Calculated properties

β-PdCu; DFT (r2SCAN); lattice constant a 2.984 Å [lab value: a = 2.99 Å (CsCl type)]
CaPtPdIn (F-43m), Cd-for-Ca substitution (CdCa), 1/8 substitution; DFT (r2SCAN); lattice constant a 6.691 Å; mean distance from the doped site to its 8 nearest neighbours 2.779 Å; change in volume per atom -1.069 %
Ga3PAs2 (C2221), (110) surface, 10.6 Å film; hybrid DFT (HSE06); calculated band gap 1.55 eV
Hf2W10Mo9C21 (P31m), dopants on nearby sites; r2SCAN+SOC; density of states within about 0.4 eV of the Fermi level 0.290 states/eV per atom